| Formula | Space group | Theory | Remark | Heat of formation [eV atom⁻¹] | measured |
|---|---|---|---|---|---|
| SrGaB2S3O3 | P1 | rVV10 | doubtful: it includes the strain energy of another functional's geometry | -1.63 | - |
| Cs2CdCl3I | I4mm | r²SCAN | - | -1.83 | - |
| carborundum | P-4m2 | PBEsol | - | 0.52 | SiC (3C, F-43m): formation enthalpy = -64 kJ/mol |
| HfV2Al4 | I4/mmm | HSE06 | - | -0.41 | - |
| In5GaP4Sb2 | C222 | LDA | doubtful: it includes the strain energy of another functional's geometry | -0.15 | - |
| In3Bi2 | P-3m1 | PBEsol+D3 | doubtful: it includes the strain energy of another functional's geometry | 0.07 | - |
| MgNbCu4 | F-43m | vdW-DF-cx | - | 0.09 | - |
| Ag2SnS2Te | Imm2 | LDA | doubtful: it includes the strain energy of another functional's geometry | -0.18 | - |
| YScSeS | Cm | PBEsol | - | -1.94 | - |
| CaSrSTe | R3m | optPBE-vdW | - | -2.03 | - |
| ordered Al0.5In0.5Sc | Pmmm | PBEsol | - | -0.47 | - |
| Be2Mg2STe3 | P-4m2 | MACE-MPA-0 (machine-learned potential) | - | -0.62 | - |
| Rb2NaRhBr6 | P-3m1 | PET-MAD-S 1.6 (machine-learned potential) | - | -1.52 | - |
| NbIrTiAl | F-43m | OFR2 | not the ground state | -0.50 | - |
| Nb2Ag | I4/mmm | BEEF-vdW | - | 0.17 | - |
| CaLa2SnO6 | R3 | PBEsol | - | -2.89 | - |
| ordered Cd0.75Zn0.25S0.5Te0.5 | R3m | BEEF-vdW | - | -0.56 | - |
| OsPd5 | Cmmm | r²SCAN+rVV10 | - | 0.18 | - |
| Ti2Ta2Ru | I4/mmm | SCAN | doubtful: it includes the strain energy of another functional's geometry | -0.31 | - |
| ordered In0.6Ga0.2Al0.2Sb | R3m | r²SCAN | - | -0.23 | - |
| CaSbO2Cl | P21/m | r²SCAN | - | -2.29 | - |
| Nb3Mo2WRu3Ni3 | P-1 | SevenNet-l3i5 (machine-learned potential) | - | -0.09 | - |
| Ca2AuCu | P4/mmm | optPBE-vdW | - | -0.52 | - |
| Ag2O3 | Fdd2 | PBEsol | doubtful: two programs disagree under PBEsol | -0.04 | formation enthalpy = 33.9 kJ/mol (298 K) |